At the r2SCAN level, the (100) surface of Pd4Au3In2 [C2/m] (8.3 Å film) shows a surface energy σ of 1.3 J/m2.
At the LDA level, a (010) slab of Sc₂Se₃ [P2₁/m, #11] (9.5 Å thin film) (remark: doubtful: it includes the strain energy of another functional's geometry) shows a surface energy σ of 0.8 J/m2.
According to optB88-vdW, a (100) slab of CaScTaIr₂ [I4̄m2, #119] (6.5 Å thin film) (remark: doubtful: it includes the strain energy of another functional's geometry) has a surface energy σ of 1.8 J/m2.
At the HSE06 level, a (100) slab of BaCaSb [P4/nmm, #129] (7.4 Å thin film) (remark: doubtful: it includes the strain energy of another functional's geometry) shows a surface energy σ of 0.4 J/m2.
According to HSE06, the (11-20) surface of HgGeS [P3m1] (10.7 Å film) (remark: doubtful: it includes the strain energy of another functional's geometry) has a surface energy σ of 0.2 J/m2.
At the HSE06 level, a (010) slab of BaCF [C2/m, #12] (4.3 Å thin film) shows a surface energy σ of 0.5 J/m2.
At the HSE12+SOC level, the (110) surface of Hf2Zn2Ga [Cmmm] (4.0 Å film) (remark: doubtful: it includes the strain energy of another functional's geometry) shows a surface energy σ of 1.8 J/m2.
According to PBEsol, the (110) surface of TiAuCuIn [F-43m] (4.5 Å film) has a surface energy σ of 1.2 J/m2.
At the r2SCAN level, a (100) slab of PdCo₂Ge₂ [P4/mbm, #127] (10.2 Å thin film) (remark: doubtful) shows a surface energy σ of 1.5 J/m2.
At the r2SCAN level, the (010) surface of VMo2 [Cmcm] (19.5 Å film) shows a surface energy σ of 3.1 J/m2.
According to HSE06, a (112̄0) slab of LuBiO₂ [R3̄m, #166] (3.4 Å thin film) (remark: doubtful: it includes the strain energy of another functional's geometry) has a surface energy σ of 0.9 J/m2.
At the r2SCAN level, a (110) slab of Cs₂NaCrF₆ [Fm3̄m, #225] (6.1 Å thin film) shows a surface energy σ of 0.4 J/m2.
At the HSE12 level, a (100) slab of Eu₂CN₂Cl₂ [C2/m, #12] (9.4 Å thin film) (remark: doubtful: it includes the strain energy of another functional's geometry) shows a surface energy σ of 0.7 J/m2.
At the PBEsol level, a (100) slab of TaNb₂Ge₂ [P4/mbm, #127] (3.4 Å thin film) shows a surface energy σ of 2.5 J/m2.
According to PBEsol, a (110) slab of RuZn₄ [I4/m, #87] (4.4 Å thin film) has a surface energy σ of 1.3 J/m2.
According to PET-OMat-S+D3(BJ) (machine-learned potential), a (110) slab of Rb₃RhH₆ [Fm3̄m, #225] (6.1 Å thin film) has a surface energy σ of 0.4 J/m2.